Formula, Space group, Method, Remark, net magnetization [Bohr magnetons per atom]
SnGeTe2, Pm, r2SCAN+rVV10, -, 0.00
wurtzite AlN, P63mc, PBEsol, -, 0.00
BaLaCuTe3, Cmcm, r2SCAN, -, 0.00
Pr3BiO4Br4, Pmm2, r2SCAN, 4f moments left out, 0.00
Li15Pb4, I-43d, r2SCAN, -, 0.00
Sc5Se7, C2/m, r2SCAN, -, 0.00
defect zincblende Si3P4, -, r2SCAN, -, 0.00
Nd2Ta2O7Cl2, C2/m, r2SCAN, 4f moments left out, 0.00
β-Lu2Si2O7, -, HSE06, -, 0.00
LaHfF7, P21, r2SCAN, -, 0.00
Pb31VSe32, Pm-3m, LDA, -, 0.04
SrPdSi, P2_13, r2SCAN, -, 0.00
AgCu3Al4Se8, P1, r2SCAN+rVV10, -, 0.00
LiTi2Cl6, P-31m, r2SCAN+rVV10, the magnetic order is undecided, 0.33
Ti3Al5, Pmmm, r2SCAN, -, 0.00
Co25Ni4, I-43m, r2SCAN, -, 1.66